{"formula": "H-transfer step H2O(ad) + hfac(ad) → OH(ad) + hfacH(ad) on the (211) facet of Rh", "case": "Hhfac: hexafluoroacetylacetone (enol), hfac: hexafluoroacetylacetonate", "xc": "rev-vdW-DF2", "remark": "this method missed its lab check", "activation barrier from the separately adsorbed reactants [eV]": 0.41}
{"formula": "reaction MoHCp2* → MoH(Cp)* + (Cp)* on Mo(110)", "xc": "optB88-vdW//rev-vdW-DF2", "remark": "the same calculation in rev-vdW-DF2 missed its lab check; the saddle has no imaginary mode on a rigid slab", "activation barrier from the adsorbed reactant [eV]": 0.24}
{"formula": "Cl dopant at the O site of amorphous In-Zn-O with cation ratio In:Zn = 2:1", "xc": "HSE06 (relaxed in HSE06)", "remark": "a learned potential made the glass; not checked against measurements", "standard deviation over sites of the reaction energy of filling the O vacancy (from ½Cl2, charge +2 when empty and +1 when filled, Fermi level at the conduction band minimum) [eV]": 0.91}
{"formula": "Sb-doped Si3Ge (P-4m2, 6.25% of Ge sites substituted, 7.5×10²⁰ cm⁻³)", "case": "ordered alloy, periodic array of neutral dopants, at the undoped r2SCAN lattice, no spin-orbit coupling", "xc": "TASK on r2SCAN geometries", "remark": "the same calculation in HSE06 missed its lab check", "optical effective mass along c (undoped host with as many electrons in rigid bands) [m_e]": 0.404, "optical effective mass perpendicular to c (undoped host with as many electrons in rigid bands) [m_e]": 0.450}